| compound | space group | case | theory | remark | result |
|---|---|---|---|---|---|
| Si2B3O4N3 | Cm | NM calculation | r2SCAN | - | mass per unit volume 2.18 g/cc; energy of cohesion 6.63 eV/atom |
| NdGaSb2 | C2221 | - | PBEsol, quasi-harmonic to first order | - | mean linear thermal expansivity at 300 K calculated with the PBEsol functional 12.3 ×10⁻⁶ K⁻¹; mean linear CTE (300–1000 K, PBEsol) 12.6 ×10⁻⁶ K⁻¹; GGA-PBEsol mean Grüneisen coefficient at 300 K 1.54; PBEsol temperature derivative of pressure at constant volume at 300 K 2.41 MPa/K |
| Ir2GaSi | Fm-3m | - | r2SCAN | - | largest local moment 0.42 μB; μ_0M_s 0.19 T; magnitude of the spin polarisation P at the Fermi energy 58 %; ferromagnetic stabilization energy relative to the lowest competing magnetic order 27 meV per magnetic atom |
| LiCa2IO6 | R-3 | - | r2SCAN | - | total magnetic moment per atom 0.00 μ_B/atom |
| Sc2(CN2)3 | R-3c | - | r2SCAN, of the electrons alone, at long wavelengths | - | refraction index 2.079; birefringence δ 0.712 |
| HfZrAsI2 | P3m1 | wavelength: 633, thickness: 10 | r2SCAN | - | C* (CIE L*C*h) 5; solar-weighted absorptance of a planar surface 61 %; T_vis (10 nm film) 54 %; hyperbolic bandwidth 0.48 eV |
| MgTi2Rh2Sn2 | I-42d | - | r2SCAN | - | enthalpy of formation -0.65 eV/atom |
| CaMgAg5 | I-4m2 | - | r2SCAN | - | enthalpy of formation -0.20 eV/atom |
| Mn3MoO6 | R3 | - | r2SCAN+U | the magnetic order is undecided | largest local moment 4.14 μB; μ_0M_s 0.51 T; ferromagnetic stabilization energy relative to the lowest competing magnetic order -19 meV per magnetic atom |
| RbOs2P2 | I4/mmm | - | r2SCAN | - | mass per unit volume 8.19 g/cc; energy above the lowest-energy combination of other phases -17 meV per atom; energy of cohesion 5.21 eV/atom; density of states at the Fermi level 0.44 per eV per atom |
| LiSi2N3 | Cmc21 | - | HSE06 | - | enthalpy of formation -1.23 eV/atom |
| BaMgAs2O7 | P21/c | gap: G0W0, wavelength: 205, thickness: 500 | r2SCAN+rVV10 | - | calculated Kane parameter Ep for the transition across the lowest direct bandgap 0.11 eV |